The reaction O-H* + MoO2Cl2 → O-MoO2Cl* + HCl at a full inhibitor layer of butylamine (bound by BuNH2 + OH* → C4H10N* + H2O; 3.6 per nm²) on non-crystalline Al2O3 with 7.2 surface OH groups per square nanometer (simulation cell cross-section 1.11 nm²) was studied in rev-vdW-DF2//r²SCAN+rVV10 (remark: not checked against measurements; one patch of a glass that a learned potential made; the slab has a lower form), where its reaction energy (from the separated reactants to the adsorbed products) equals -0.22 eV.
Within a collision-limit estimate on r²SCAN-D4//PBE0-D3(BJ), the gas-phase reaction PH2(OtBu) → PH2 + OtBu (remark: not checked against measurements) is found to have a log10 of an upper bound on the high-pressure rate constant in s⁻¹ (200 °C) of -14.2, a log10 of an upper bound on the high-pressure rate constant in s⁻¹ (300 °C) of -8.4 and a log10 of an upper bound on the high-pressure rate constant in s⁻¹ (400 °C) of -4.4.
A C atom (bonded to 3 H and In; one of 2 alike) of intact adsorbed InMe3 on pristine β-Si3N4(0001) (adsorbed at an areal density of 0.67/nm²) was studied in PBEsol ΔSCF on r²SCAN+rVV10 geometries (remark: not checked against measurements; the surface is metastable, as it has a lower form; partly dissociated, with a bond stretched by over 18%; at best metastable, as a reacted form is lower), where its core-level C 1s binding-energy shift (relative to C bonded to 3 H and In in gaseous InMe3) equals 0.05 eV.
Within HSE06 on r²SCAN+rVV10 geometries, a proton bound to O at the 180° domain wall on (100) in tetragonal BaTiO3 (a and b locked to those of SrTiO3, defect with q = +1 at (0.5, 0.5, 0) (non-polar parent cell, fractional), A_wall = 65 Å² per defect, flat-wall switching path) (remark: not checked against measurements; may not be converged with the cell's length) is found to have a barrier for the same area of wall without the defect of 0.413 eV.
An ordered monolayer of the alkyne C6H10 (R-C≡CH → RCC* + ½ H2, R = butyl) on clean (100) facet of TiN (surface density 4.48 molecules per nm², 2 in each cell) was studied in rev-vdW-DF2, where its number of gauche bonds in the tails equals 0 per cell, its mean number of bonds to the surface equals 1 per molecule and its mean bond length from the molecule's C to the surface's Ti equals 2.08 Å.
Within ωB97X-D3(BJ), the reactant complex of the gas-phase reaction MoO2Br2 + Si(OOH)(OSiH3)3 → MoO2(OOSi(OSiH3)3)Br + HBr (singlet; second reactant: a molecular model of a hydroperoxide; surface modeled: silica) is found to have a H-Br distance (bond that the reaction forms) of 3.94 Å and a H-Br Mayer bond order (bond that the reaction forms) of 0.00.
Within scalar-relativistic r²SCAN, an isolated pair of neutral Rh and Re atoms (lowest electronic state found, the interaction energy over the bare nuclei's repulsion) (remark: not checked against measurements) is found to have a screening function (0.4 Å apart) of 0.0628, a screening function (0.45 Å apart) of 0.0489, a screening function (0.5 Å apart) of 0.0384, a screening function (0.6 Å apart) of 0.0247, a screening function (0.7 Å apart) of 0.0165 and a screening function (0.8 Å apart) of 0.0109.
Within DFT (PBEsol), L12 ScPd3 (space group Pm-3m) (remark: not checked against measurements) is found to have a squared Drude plasma energy of 23.2 eV².